Calculated properties

Task: estimate the r2SCAN ΔSCF on r2SCAN+rVV10 geometries result for a surface Hf atom (bonded to 6 O, and to I of the adsorbate; 1.9 Å below the adsorbate-free surface's top heavy atom) beside intact adsorbed HI on hydroxylated monoclinic HfO₂ (1̄11) facet with 2.3 terminal OH and 2.3 μ-OH groups per nm² (coverage 0.76 per nm²) (remark: its lab check passed, but had no case like this; its calibration, in a metal, may not carry over; at best metastable, as a reacted form is lower; less sure for a transition metal in a compound).
Answer: EB(Hf 4f7/2) (adsorbate-free surface E_vac = 0, calibrated to one experimental line) 21.48 eV